r²SCAN gives Ta2CsO5F [#92] a modulus of rigidity (G) of 67 GPa and a Young's modulus of elasticity of 160 GPa.
G0W0@r2SCAN (with r2SCAN's spin-orbit coupling added) gives wurtzite BeTe [#186] a computed min. direct gap (G0W0, incl. SOC) of 3.75 eV and a computed minimum direct gap minus fundamental gap from G0W0 with spin-orbit coupling of 0.61 eV.
r²SCAN gives Ti3Ge2N6 [R-3m] a D_calc of 5.25 g/cc, a signed distance to the hull of all other phases (positive above) of 43 meV/atom, an energy of cohesion of 5.71 eV/atom and a density of states at the Fermi level of 0.25 per eV per atom.
r2SCAN+rVV10 gives RbMgWN3 [Cmcm] a magnetic moment per atom of 0.00 μB/atom.